DFT results

We ran r2SCAN on Cs2S2O7 (C2, No. 5) and found that its enthalpy of formation is -1.79 eV per atom.